First-principles data

crystal	symmetry	system	theory	remark	result	lab value
KMnF$_2$Cl$_2$	P4/mmm	-	DFT-r2SCAN	-	density of states within about 0.2 eV of the Fermi level 0.134 states/eV per atom; spin polarisation near the Fermi level 100 %; largest spin moment on one atom 3.860 μB	-
WMn2B4	Immm	+1.5% biaxial strain in the (010) plane	DFT-r2SCAN	-	density of states within about 0.2 eV of the Fermi level 0.327 states/eV per atom; spin polarisation near the Fermi level -20.10 %; largest spin moment on one atom 2.390 μB	-
Cr$_3$Rh$_4$	I4/mmm	-	LAK	-	density of states within about 0.2 eV of the Fermi level 0.878 states/eV per atom	-
Mn$_2$MoSeTe$_5$	Cm	-	r²SCAN+rVV10	doubtful	density of states within about 0.2 eV of the Fermi level 0.493 states/eV per atom; spin polarisation near the Fermi level -4.25 %; largest spin moment on one atom 3.646 μB	-
HfTi$_2$C$_2$	P3m1	pressure: 10 GPa	WC	-	density of states within about 0.2 eV of the Fermi level 0.368 states/eV per atom	-
TaMoCo4Al2	P4/mmm	-	DFT (LDA)	-	density of states within about 0.2 eV of the Fermi level 0.964 states/eV per atom; spin polarisation near the Fermi level -28.68 %; largest spin moment on one atom 0.805 μB	-
In$_2$Fe$_2$SbTe$_3$	Imm2	-	DFT-PBEsol	-	density of states within about 0.2 eV of the Fermi level 1.323 states/eV per atom; spin polarisation near the Fermi level -58.73 %; largest spin moment on one atom 2.767 μB	-
Mn$_3$Co$_5$	Pmm2	ε$_{biax}$ = +4.5% in the (001) plane, all other strains zero	DFT-r2SCAN	-	density of states within about 0.2 eV of the Fermi level 0.826 states/eV per atom; spin polarisation near the Fermi level -44.79 %; largest spin moment on one atom 3.370 μB	-
CrNi$_5$Cu$_2$	I4/mmm	-	DFT-PBEsol	-	density of states within about 0.2 eV of the Fermi level 1.136 states/eV per atom; spin polarisation near the Fermi level 27.52 %; shear modulus (Hill average) 96.51 GPa; Young's modulus (Hill average) 252.1 GPa; elastic constant C11 301.0 GPa; elastic constant C12 170.5 GPa	-
UPb$_2$	Cmmm	-	r²SCAN+SOC	-	density of states within about 0.2 eV of the Fermi level 0.663 states/eV per atom; largest spin moment on one atom 2.600 μB; largest orbital moment on one atom, in size 1.474 μB	-
NiIn$_5$	P4/mmm	-	DFT-PBEsol	-	density of states within about 0.2 eV of the Fermi level 0.542 states/eV per atom; energy relative to the Pmma structure 52.42 meV/atom	-
IrPtGe$_2$Si$_2$	R$\bar{3}$m	biaxially strained by +1.2% in the (0001) plane	DFT-PBEsol	-	density of states within about 0.2 eV of the Fermi level 0.222 states/eV per atom; mean in-plane stress, positive in tension 1.885 GPa	-
TaPtS$_4$	P2/m	pressure: 0.5 GPa	HSE06+D3(BJ)	-	density of states within about 0.2 eV of the Fermi level 0.430 states/eV per atom	-
Pt4Cu3Al	I4/mmm	-2% biaxial strain in the (001) plane	OFR2	-	density of states within about 0.2 eV of the Fermi level 0.418 states/eV per atom	-
Ni$_2$CuIn	Fm$\bar{3}$m	-	DFT-HSE06	-	density of states within about 0.2 eV of the Fermi level 0.426 states/eV per atom; mean Fermi velocity 7.117 10⁵ m/s	-
PbMoF$_6$	I4/m	-	PBEsol+SOC	-	density of states within about 0.2 eV of the Fermi level 0.889 states/eV per atom; largest spin moment on one atom 1.661 μB; largest orbital moment on one atom, in size 0.236 μB	-
bcc Fe	Im$\bar{3}$m	-	DFT (LDA)	-	density of states within about 0.2 eV of the Fermi level 0.988 states/eV per atom; mean Fermi velocity 4.263 10⁵ m/s; spin polarisation near the Fermi level 35.69 %; largest spin moment on one atom 1.999 μB	ordered moment = 2.2 μB (for Fe, polarized neutron diffraction)
MoNbC2	P-6m2	at 5 GPa	WC	-	density of states within about 0.2 eV of the Fermi level 0.417 states/eV per atom; mean Fermi velocity 4.275 10⁵ m/s	-
NbAg$_2$	P6/mmm	sheared by +3.38% between the [0001] and [1$\bar{1}$00] axes	DFT-HSE06	-	density of states within about 0.2 eV of the Fermi level 0.209 states/eV per atom; mean Fermi velocity 6.465 10⁵ m/s; energy relative to the unstrained cell 2.525 meV/atom; shear stress 1.350 GPa	-
Hf$_3$NbC$_2$N$_2$	R3m	with the lattice vectors of Ti$_3$NbC$_2$N$_2$	DFT-PBEsol	-	density of states within about 0.2 eV of the Fermi level 0.239 states/eV per atom	-
Ni$_2$AuAl$_5$	P2	-	DFT-r2SCAN	-	density of states within about 0.2 eV of the Fermi level 0.290 states/eV per atom	-
W2MoRh	R-3m	-	DFT-r2SCAN	-	density of states within about 0.2 eV of the Fermi level 1.052 states/eV per atom; mean Fermi velocity 4.065 10⁵ m/s	-
Pd3Co2In2	C2/m	-	DFT-r2SCAN	-	density of states within about 0.2 eV of the Fermi level 0.489 states/eV per atom; spin polarisation near the Fermi level -34.81 %; largest spin moment on one atom 1.914 μB	-
Y$_4$BiSb$_3$	Cmmm	-	DFT-PBEsol	-	density of states within about 0.2 eV of the Fermi level 0.150 states/eV per atom	-